First-principles data

1. CaRu2Ga3 [P6/mmm]: MS2 E_form -0.34 eV per atom